First-principles data

DFT (PBEsol) predicts that a sheet of GaIn3Se4 has a conduction-band effective mass of 0.17 m₀.
DFT (PBE) gives Cu3Ni2 (R-3m, rhombohedral) a cell parameter a of 2.523 angstrom, a c-axis lattice parameter of 31.09 angstrom, a density of 8.953 g/cc, a mean NN distance of 2.523 angstrom and a smallest interatomic separation of 2.523 angstrom.
DFT (PBEsol) gives the Cr3Te4(1 1 0) surface (C2/m, monoclinic) (slab thickness = 11.2 Å) a net magnetization of 1.43 μ_B/atom.
DFT (PBEsol) gives BiPbAg2Li4 (R3m, rhombohedral) a density of states N(E) averaged over approximately E_F ± 0.4 eV of 0.199 states/eV per atom.
DFT (PBEsol) gives substitutional N on the O site (site 1 of 2) in TaCs3O8 (I-42m, tetragonal) (1 out of 16) a net spin magnetization integrated over the cell of 1 μ_B and a maximum local spin moment of 0.432 μ_B.
DFT (PBEsol) predicts that the PbI2(0 0 1) surface (P42/mnm, tetragonal) (slab thickness = 7.1 Å) has a computed band gap of 1.61 eV. As measured, bulk PbI2 (P-3m1) has a band gap of 2.4 eV.
revPBE predicts that the CuAl(10-10) surface (R-3m, rhombohedral) (slab thickness = 6.4 Å) (remark: doubtful: it includes the strain energy of another functional's geometry) has a specific surface energy of 1.11 J/m^2.
DFT-LDA gives a (0001) film of Lu2O3 (about 12 Å thick) a computed smallest valence-to-conduction band gap at the same k-point of 3.639 eV.
DFT (PBE) gives the Te2As2S(0 1 0) surface (C2/m, monoclinic) (slab thickness = 3.9 Å) a mean NN distance of 2.495 angstrom, an extent of the slab's atomic coordinates along the surface normal of 2.621 angstrom and a smallest interatomic separation of 2.282 angstrom.
PW91 predicts that the Ca2Ge2Se3Te3(0 1 0) surface (Cm, monoclinic) (slab thickness = 9.6 Å) has a computed band gap of 0.86 eV.
DFT (PBE) gives P2-type CoNaO2 an average volume per atom of 9.7 Å³/atom.
DFT (PBEsol) predicts that the TiHfN(1 0 0) surface (Cmmm, orthorhombic) (slab thickness = 7.0 Å) has a mean NN distance of 2.097 angstrom, an extent of the slab's atomic coordinates along the surface normal of 5.978 angstrom and a smallest interatomic separation of 1.989 angstrom.
DFT (PBE) gives the (10-10) surface of LuY (R-3m) (5.0 Å film) (remark: doubtful: it includes the strain energy of another functional's geometry) a specific surface energy of 1.14 J/m^2.
HSE06 hybrid DFT predicts that a sheet of Hf2Se3S has a conduction band minimum below the vacuum level of 4.86 eV.
PET-OMat-S (machine-learned potential) gives the L10 PtFe(1 1 0) surface (P4/mmm, tetragonal) (slab thickness = 11.4 Å) a specific surface energy of 2.23 J/m^2.
DFT (PBE) gives substitutional Cd on the Ga site in GaInSc2N4 (I4/mmm, tetragonal) (1 out of 4) a cell parameter a of 4.538 angstrom, a c-axis lattice parameter of 9.144 angstrom, a mean dopant-site bond length (CN = 6) of 2.389 angstrom and a volume change per atom of 2.289 %.
rSCAN gives Ta2O5 (Pbam, orthorhombic) (remark: doubtful: it includes the strain energy of another functional's geometry) an enthalpy of formation of -2.98 eV atom⁻¹. As measured, Ta2O5 (phase not stated) has a formation enthalpy of -2047 kJ/mol (298 K).
DFT (PBEsol) predicts that the Pd2GeSi(1 0 0) surface (Pmn21, orthorhombic) (slab thickness = 6.9 Å) has a work function Φ of 4.64 eV.
PBE+D3 gives a neutral vacant Ga site (site 1 of 3) in AlGa3O6 (R3, rhombohedral) (calculated in a cell of 40 atoms) a net spin magnetization integrated over the cell of 3 μ_B and a maximum local spin moment of 0.421 μ_B.
r2SCAN meta-GGA predicts that a neutral vacant Ru site (next to 1 Nb, 8 Ru and 3 Ta) in Ru6NbTa (C2/m, monoclinic) (32-site supercell, all Δμ = 0 relative to the elemental phases) has a formation enthalpy of 2.35 eV.
DFT (PBEsol) gives the Sn2ScSrSi2(0 1 0) surface (Amm2, orthorhombic) (slab thickness = 8.5 Å) a specific surface energy of 0.64 J/m^2.
HSE06 hybrid DFT predicts that a sheet of FePTe3 has a conduction band minimum below the vacuum level of 4.65 eV.
DFT (PBE) gives substitutional F on the O site in Si2N2O (Cmc21, orthorhombic) (1 out of 6) a cell parameter a of 9.151 angstrom, a cell length b of 5.563 angstrom, a c-axis lattice parameter of 4.899 angstrom, a mean dopant-site bond length (CN = 2) of 1.899 angstrom and a volume change per atom of 2.411 %.
PET-OMAD-S (machine-learned potential) predicts that the CrB-type SrSi(0 0 1) surface (slab thickness = 12.2 Å) has a specific surface energy of 0.69 J/m^2.